Calculated properties

Within r²SCAN+U, Ag2As2FeMn3Ni3O24P4Pt [P1] is found to have a magnetic moment per atom of 0.00 μ_B/atom. Within r2SCAN, Be2PtO3 [P42/mmc] is found to have a magnetic moment per atom of 0.00 μ_B/atom. Within r2SCAN, LuMg2S3 [P-3m1] is found to have a magnetic moment per atom of 0.00 μ_B/atom. InSb3Te6 [P21/m] was studied in r²SCAN+rVV10, where its magnetic moment per atom equals 0.00 μ_B/atom.